[PBEsol on HSE06 geometries] aluminum nitride, S-on-N substitution adjacent to a Si-on-Al substitution, charge +1, spin 1/2, about Cs symmetry, nucleus: N with 1 Si at 1.78 Å and 3 Al at 1.93 Å, 1.78 Å from the atom with the most spin: isotropic ¹⁴N hfcc = 28.4 MHz, dipolar hyperfine coupling T of ¹⁴N (A∥ = A_iso + 2T) = 1.72 MHz, e²Qq/h (¹⁴N) = 1.00 MHz, ∫(ρ↑ − ρ↓) dV over the atom's Voronoi cell = 0.048 electrons
[r²SCAN+rVV10] fluorine-passivated α-Al2O3(0001) with 10.2 fluorine atoms per nm², top Al atom (originally bonded to 3 F and 3 O) carrying 2 THF, rebuilt surface geometry, in-plane cell area 1.37 nm² (remark: a state may be metastable; the surface has many rebuilt forms, and lower ones may exist): atomic charge of Al from Bader analysis = 2.61 e, total Bader charge on the ligands = 0.07 e, outward displacement of the Al atom = 0.23 Å, length of the shortest bond between Al and a surface atom = 1.78 Å, number of surface bonds retained by the Al atom = 4
[DFT-r2SCAN] W-for-Ru substitution at the coincidence-site-lattice interface of RuAl(110) with O-terminated α-quartz SiO2(0001), solute coverage 1 atom per 1.26 nm², 10:6 coincidence cell, 0° rotation, SiO2 strained 1.1% and -1% (remark: this method missed its lab check; an idealized interface, with no sites tried inside the SiO2; the partner has distorted; may not be fully relaxed; the host has moments that may be an artifact; the interface was relaxed in a higher electronic state; the conductor would break within itself first; the fracture surfaces are metastable; the bare oxygen-rich face may have a lower form): solute-induced change in the work of separation per solute atom in the Rice-Wang model, solute on the RuAl side after fracture (negative = embrittling) = 0.23 eV, solute-induced change in the work of separation per unit area, with the solute left on the RuAl fracture surface = 0.03 J/m2
[r²SCAN+rVV10//rev-vdW-DF2] sublimation Er2(C2H12B2N)6(s) → Er2(C2H12B2N)6(g) (C2H12B2N has SMILES [BH3-][N+]([BH3-])(C)C), molecular crystal, space group Pna21, 4 formula units per primitive cell, an ordered model of a disordered crystal (remark: the same calculation in rev-vdW-DF2 missed its lab check on differences between like compounds): sublimation energy excluding zero-point and thermal contributions = 197.9 kJ/mol, approximate solid-to-gas enthalpy change at 298 K (static energy change − 2RT) = 192.9 kJ/mol